{"formula": "Ni(NH2)⁺ + NH2 + 2e⁻ channel in electron ionization of gas-phase Ni(NH2)2", "xc": "CCSD(T)//ωB97X-D3(BJ)", "remark": "not checked against measurements", "0 K thermochemical threshold energy [eV]": 11.00}
{"formula": "the gas-phase dissociative ionization e⁻ + AuBr → Au + Br⁺ + 2 e⁻", "xc": "PBE0-D3(BJ)//ωB97X-D3(BJ)", "remark": "not checked against measurements; includes a large, rough spin-orbit shift", "0 K thermochemical threshold energy [eV]": 14.35}
{"formula": "gas-phase dissociative electron attachment e⁻ + SiMe3(iPr) → SiMe3⁻ + iPr", "xc": "ωB97M-V//ωB97X-D3(BJ)", "remark": "not checked against measurements", "0 K thermochemical threshold energy [eV]": 2.76}
{"formula": "gas-phase ion-pair formation e⁻ + SbCl2(OEt) → SbCl2⁻ + OEt⁺ (rearranged) + e⁻", "xc": "r2SCAN-D4//ωB97X-D3(BJ)", "remark": "not checked against measurements; a ground state's spin is unsure", "0 K thermochemical threshold energy [eV]": 7.63}
{"formula": "gas-phase dissociative ionization e⁻ + SeMe(vinyl) → Se(vinyl)⁺ (rearranged) + CH3 + 2 e⁻", "xc": "ωB97M-V//ωB97X-D3(BJ)", "remark": "not checked against measurements; a ground state's spin is unsure", "0 K thermochemical threshold energy [eV]": 11.13}
{"formula": "gas-phase dissociative electron attachment e⁻ + Co(MeCp)H → Co(MeCp)⁻ + H", "xc": "ωB97M-V//ωB97X-D3(BJ)", "remark": "not checked against measurements", "0 K thermochemical threshold energy [eV]": 2.38}
{"formula": "the gas-phase ion-pair formation e⁻ + Co(OAc) → Co⁺ + OAc⁻ + e⁻", "xc": "PBE0-D3(BJ)//ωB97X-D3(BJ)", "remark": "not checked against measurements", "0 K thermochemical threshold energy [eV]": 8.22}
{"formula": "dissociative attachment of a free electron to AsOCl3 (gas phase, products AsOCl2⁻ and Cl)", "xc": "CCSD(T)//ωB97X-D3(BJ)", "remark": "not checked against measurements", "0 K thermochemical threshold energy [eV]": -1.32}
{"formula": "CH2⁻ formation from CH2CN by gas-phase DEA with loss of neutral CN", "case": "parent molecule: cyanomethyl radical", "xc": "ωB97M-V//ωB97X-D3(BJ)", "remark": "not checked against measurements", "0 K thermochemical threshold energy [eV]": 5.52}
{"formula": "gas-phase DEA channel Mo(CO)(PF3) + e⁻ → Mo(PF3)⁻ + CO", "xc": "r2SCAN-D4//ωB97X-D3(BJ)", "remark": "not checked against measurements; a ground state's spin is unsure", "0 K thermochemical threshold energy [eV]": 1.22}
{"formula": "gas-phase dissociative electron attachment e⁻ + Se(OH)(OMe) → Se(OH) + OCH3⁻", "xc": "B2GP-PLYP-D3(BJ)//ωB97X-D3(BJ)", "remark": "not checked against measurements", "0 K thermochemical threshold energy [eV]": 0.91}
{"formula": "gas-phase dissociative electron attachment e⁻ + YCl2(NEtMe) → YCl2⁻ + NEtMe", "xc": "B2GP-PLYP-D3(BJ)//ωB97X-D3(BJ)", "remark": "not checked against measurements", "0 K thermochemical threshold energy [eV]": 2.27}